According to optB88-vdW, In₄GaAlP₆ (Pm) (remark: doubtful: it includes the strain energy of another functional's geometry) has an energy of mixing from Ga5AlP6 and In5AlP6 in the Pm structure of 10.15 meV/atom.